Simulation summary

| Formula | Case | Functional | Remark | Reaction energy of filling the O vacancy (negative if favourable) (from ½N2, charge 0 when empty and -1 when filled, Fermi level at the conduction band minimum) [eV] | Reaction energy of filling the O vacancy (negative if favourable) (from ½N2, charge +2 when empty and -1 when filled, Fermi level at the conduction band minimum) [eV] |
|---|---|---|---|---|---|
| N on O's site in amorphous Ga-Zn oxide (Ga:Zn = 1:1) | mean over sites | HSE06 (relaxed in HSE06) | a learned potential made the glass; not checked against measurements, and a related check on crystals missed | -0.43 | -1.74 |